Calculated properties

DFT-r2SCAN gives a neutral Si-on-Ti antisite (site 2 of 3) in TaTi3Si4 in Pmmm (32-atom cell) an average outward displacement of the defect's nearest neighbors of 0.039 Å and a max. displacement of host atoms of 0.304 Å.